DFT results

With r2SCAN-D4//ωB97X-D3(BJ), we obtain for the gas-phase dissociative ionization e⁻ + GaMe(nPr) → GaMe + nPr⁺ (rearranged) + 2 e⁻ (remark: not checked against measurements) a thermochemical threshold at 0 K of 8.48 eV. With CCSD(T)//ωB97X-D3(BJ), we obtain for the gas-phase dissociative electron attachment e⁻ + PF2Br → PF2 + Br⁻ (remark: not checked against measurements) a thermochemical threshold at 0 K of -0.33 eV. With B2GP-PLYP-D3(BJ)//ωB97X-D3(BJ), we obtain for the fragmentation of gaseous ZrF(OH) into ZrF and OH⁻ upon electron capture (remark: not checked against measurements; a ground state's spin is unsure; spin-contaminated) a thermochemical threshold at 0 K of 3.80 eV. Calculations on the gas-phase ion-pair formation e⁻ + TiMeF3 → TiF3⁻ + CH3⁺ + e⁻ with B2GP-PLYP-D3(BJ)//ωB97X-D3(BJ) (remark: not checked against measurements) yield a thermochemical threshold at 0 K of 11.29 eV. With CCSD(T)//ωB97X-D3(BJ), we obtain for dissociative ionization of gas-phase RuI2 by electron impact to give RuI⁺ + I + 2e⁻ (remark: not checked against measurements; includes a large, rough spin-orbit shift) a thermochemical threshold at 0 K of 10.51 eV. Calculations on I⁺ fragment ion production via e⁻ + GeBr2I2 → GeBr2I + I⁺ + 2e⁻ in the gas phase with ωB97M-V//ωB97X-D3(BJ) (remark: not checked against measurements) yield a thermochemical threshold at 0 K of 12.59 eV. Calculations on the gas-phase dissociative electron attachment e⁻ + Nb(NtBu)Br3 → Nb(NtBu)Br2 + Br⁻ with ωB97M-V//ωB97X-D3(BJ) (remark: not checked against measurements) yield a thermochemical threshold at 0 K of 0.53 eV. With PBE0-D3(BJ)//ωB97X-D3(BJ), we obtain for the gas-phase dissociative ionization e⁻ + Mo(C6H6) → Mo⁺ + C6H6 + 2 e⁻ (remark: not checked against measurements) a thermochemical threshold at 0 K of 8.13 eV. Calculations on the gas-phase dissociative ionization e⁻ + Ru(dmbd)(CO)3 → Ru(dmbd)(CO)2⁺ + CO + 2 e⁻ (dmbd: 2,3-dimethylbutadiene) with PBE0-D3(BJ)//ωB97X-D3(BJ) (remark: not checked against measurements) yield a thermochemical threshold at 0 K of 8.72 eV. Calculations on the gas-phase dissociative ionization e⁻ + Mn(MeCp)(CO)3 → Mn(CO)3 + MeCp⁺ + 2 e⁻ with ωB97M-V//ωB97X-D3(BJ) (remark: the double hybrid and the other functionals disagree; a ground state's spin is unsure) yield a thermochemical threshold at 0 K of 12.64 eV. With ωB97M-V//ωB97X-D3(BJ), we obtain for dissociative ionization of gas-phase GaBr3 by electron impact to give GaBr2⁺ + Br + 2e⁻ (remark: not checked against measurements) a thermochemical threshold at 0 K of 11.22 eV. Calculations on the fragmentation of gaseous Ga(NH2)2 into Ga(NH2) and NH2⁻ upon electron capture with r2SCAN-D4//ωB97X-D3(BJ) (remark: not checked against measurements) yield a thermochemical threshold at 0 K of 1.14 eV. With B2GP-PLYP-D3(BJ)//ωB97X-D3(BJ), we obtain for the gas-phase dissociative ionization e⁻ + WHCl5 → WHCl4 + Cl⁺ + 2 e⁻ (remark: not checked against measurements) a thermochemical threshold at 0 K of 15.21 eV. With ωB97M-V//ωB97X-D3(BJ), we obtain for the gas-phase dissociative ionization e⁻ + ZnEt → Zn + C2H5⁺ + 2 e⁻ (remark: not checked against measurements) a thermochemical threshold at 0 K of 8.41 eV. Calculations on H⁺ fragment ion production via e⁻ + Ru(O)H → RuO + H⁺ + 2e⁻ in the gas phase with PBE0-D3(BJ)//ωB97X-D3(BJ) (remark: not checked against measurements) yield a thermochemical threshold at 0 K of 16.32 eV. Calculations on ion-pair production in the gas phase (e + SnFI → SnF⁺ + I⁻ + e) with CCSD(T)//ωB97X-D3(BJ) (remark: not checked against measurements) yield a thermochemical threshold at 0 K of 7.04 eV. With ωB97M-V//ωB97X-D3(BJ), we obtain for the gas-phase dissociative electron attachment e⁻ + AlMe(SH) → Al(SH) + CH3⁻ (remark: not checked against measurements) a thermochemical threshold at 0 K of 1.53 eV. Calculations on Cl⁺ fragment ion production via e⁻ + ZnCl(OSiH3) → Zn(OSiH3) + Cl⁺ + 2e⁻ in the gas phase with r2SCAN-D4//ωB97X-D3(BJ) (remark: not checked against measurements) yield a thermochemical threshold at 0 K of 17.45 eV. With ωB97M-V//ωB97X-D3(BJ), we obtain for the gas-phase dissociative electron attachment e⁻ + IrCl(NH2) → IrCl⁻ + NH2 (remark: not checked against measurements; a ground state's spin is unsure) a thermochemical threshold at 0 K of 1.61 eV. With ωB97M-V//ωB97X-D3(BJ), we obtain for the gas-phase dissociative electron attachment e⁻ + APTES → CH3CH2OSi(CH2CH2)(OCH2CH3)2 + CH2NH2⁻ (parent molecule: (3-aminopropyl)triethoxysilane) (remark: not checked against measurements) a thermochemical threshold at 0 K of 3.93 eV. Calculations on the gas-phase dissociative electron attachment e⁻ + SiCp → Si + Cp⁻ with ωB97M-V//ωB97X-D3(BJ) (remark: not checked against measurements) yield a thermochemical threshold at 0 K of 1.30 eV. With CCSD(T)//ωB97X-D3(BJ), we obtain for the gas-phase dissociative ionization e⁻ + BCl(NMe3) → B(NMe3)⁺ + Cl + 2 e⁻ (remark: not checked against measurements) a thermochemical threshold at 0 K of 9.95 eV. With PBE0-D3(BJ)//ωB97X-D3(BJ), we obtain for electron-impact ion-pair formation from gas-phase Si2H3 producing SiH2⁻ and SiH⁺ (parent molecule: disilenyl radical) (remark: not checked against measurements) a thermochemical threshold at 0 K of 9.51 eV. Calculations on O⁺ fragment ion production via e⁻ + RhOCl2 → RhCl2 + O⁺ + 2e⁻ in the gas phase with ωB97M-V//ωB97X-D3(BJ) (remark: not checked against measurements) yield a thermochemical threshold at 0 K of 16.90 eV.